First-principles data

Crystal, Case, Method, Remark, Reaction energy of the ligand's uptake [eV]
amorphous HfO2 with 6.7 F/nm², "reaction HfBr2* + F* + SiBr4(g) → HfBr3* + SiFBr3(g) at a top Hf atom (originally bonded to 5 F and 1 O), 1.19 nm² surface cell", HSE06-D3(BJ)//r²SCAN+rVV10, "not checked against measurements; a state may be metastable; one patch of a glass that a learned potential made; the surface is metastable, as it has a lower form", -0.35
β-ZrF4(100) surface, "reaction Zr* + F* + H(Me2amd)(g) → Zr(Me2amd)* + HF(g) (Me2amd = N,N'-dimethylacetamidinate) at a top Zr atom (originally bonded to 6 F), 1.54 nm² surface cell", HSE06-D3(BJ)//r²SCAN+rVV10, not checked against measurements, -0.39
alpha-AlF3(11-20), "reaction Al* + F* + H(Me2amd)(g) → Al(Me2amd)* + HF(g) (Me2amd = N,N'-dimethylacetamidinate) at a top Al atom (originally bonded to 5 F), 1.39 nm² surface cell", HSE06-D3(BJ)//r²SCAN+rVV10, not checked against measurements, -0.90
six-coordinated surface site of ScF3(100), "reaction Sc(CH3)2* + F* + CH4(g) → Sc(CH3)3* + HF(g) at a top Sc atom (originally bonded to 6 F), 1.62 nm² surface cell", ωB97M-V//r²SCAN+rVV10, not checked against measurements, 3.06
amorphous Al2O3 with 7.2 F/nm², "reaction Al(C2H5)* + F* + Zn(C2H5)2(g) → Al(C2H5)2* + ZnF(C2H5)(g) at a top Al atom (originally bonded to 2 O and 2 F), 1.11 nm² surface cell", ωB97M-V//r²SCAN+rVV10, "not checked against measurements; a state may be metastable; one patch of a glass that a learned potential made; the surface is metastable, as it has a lower form", 1.15
CuCl2(001), "reaction Cu(CO)* + CO(g) → Cu(CO)2* at a top Cu atom (originally bonded to 4 Cl), 1.67 nm² cell", HSE06-D3(BJ)//r²SCAN+rVV10, "not checked against measurements; a lower magnetic state may exist; an electron also moves, which the equation doesn't show; its electronic state is in doubt", -0.18
a-SiO2 with free OH at 1.4 per nm², "reaction Si* + Hacac(g) → Si(acac)* + H* (on O) at a top Si atom (originally bonded to 4 O), 1.45 nm² surface cell", RPBE//r²SCAN+rVV10, "not checked against measurements; one patch of a glass that a learned potential made; the site is in a strained three-membered ring; the surface is metastable, as it has a lower form", -0.20
HfF4(100), "reaction HfH* + F* + SiH4(g) → HfH2* + SiH3F(g) at a top Hf atom (originally bonded to 6 F), 1.52 nm² cell", HSE06-D3(BJ)//r²SCAN+rVV10, not checked against measurements, 0.94
(111)-oriented CaF2 surface, "reaction Ca* + F* + CH4(g) → Ca(CH3)* + HF(g) at a top Ca atom (originally bonded to 7 F), 1.52 nm² surface cell", HSE06-D3(BJ)//r²SCAN+rVV10, not checked against measurements, 3.06
YF3(010), "reaction Y* + F* + Hhfac(g) → Y(hfac)* + HF(g) at a top Y atom (originally bonded to 8 F), 1.66 nm² cell", RPBE//r²SCAN+rVV10, not checked against measurements, 0.86
"fluorinated monoclinic HfO2(-111), with 18.3 F per nm²", "reaction Hf(NMe2)2* + F* + Ga(NMe2)3(g) → Hf(NMe2)3* + GaF(NMe2)2(g) at a top Hf atom (originally bonded to already come out onto the surface, 6.3 Å from its site, and has 6 F), in a rebuilt form of the surface, 1.31 nm² cell", HSE06-D3(BJ)//r²SCAN+rVV10, "not checked against measurements; the surface has many rebuilt forms, and lower ones may exist; the surface is metastable, as it has a lower form", 0.28
bare bixbyite-type In2O3(111), "reaction InCl3(PEt3)* + PEt3(g) → InCl3(PEt3)2* at a top In atom (originally bonded to 5 O), 1.78 nm² surface cell", RPBE//r²SCAN+rVV10, not checked against measurements; a state may be metastable, 0.59
LiF(100), "reaction Li* + F* + HCl(g) → LiCl* + HF(g) at a top Li atom (originally bonded to 5 F), 1.18 nm² cell", HSE06-D3(BJ)//r²SCAN+rVV10, not checked against measurements, 0.10
GaF3(01-12) with one added GaF3 unit, "reaction Ga* + F* + CH4(g) → Ga(CH3)* + HF(g) at the added Ga atom (originally bonded to 6 F), 2.01 nm² surface cell", RPBE//r²SCAN+rVV10, not checked against measurements, 0.37
amorphous HfF4, "reaction Hf* + PMe3(g) → Hf(PMe3)* at a top Hf atom (originally bonded to 6 F), 1.39 nm² surface cell", RPBE//r²SCAN+rVV10, not checked against measurements; one site of one small amorphous model, -0.65
bare β-Ga2O3(010), "reaction Ga(acnac)* + Hacnac(g) → Ga(acnac)2* + H* (on O) (acnac = 4-iminopent-2-en-2-olate) at a top Ga atom (originally bonded to 3 O), 1.37 nm² cell", HSE06-D3(BJ)//r²SCAN+rVV10, "not checked against measurements; the surface is metastable, as it has a lower form", -2.79
bare (10-10) face of hexagonal wurtzite ZnO, "reaction ZnCl2* + CO(g) → ZnCl2(CO)* at a top Zn atom (originally bonded to 3 O), 1.34 nm² surface cell", r²SCAN+rVV10, not checked against measurements; a state may be metastable, -0.27
(10-14)-oriented NiCl2 surface, "reaction NiI* + Cl* + HI(g) → NiI2* + HCl(g) at a top Ni atom (originally bonded to 5 Cl), 1.44 nm² surface cell", r²SCAN+rVV10, not checked against measurements, -0.11
bare CaO(100), "reaction Ca* + Hacac(g) → Ca(acac)* + H* (on O) at a top Ca atom (originally bonded to 5 O), 1.37 nm² cell", HSE06-D3(BJ)//r²SCAN+rVV10, not checked against measurements, -2.40
"fluorinated anatase TiO2(101), with 10.3 F per nm²", "reaction Ti(hfac)3* + F* + Hhfac(g) → Ti(hfac)4* + HF(g) at a top Ti atom (originally bonded to 4 O and 2 F), 1.16 nm² cell", r²SCAN+rVV10, not checked against measurements; a state may be metastable; crowded by its periodic images, 0.48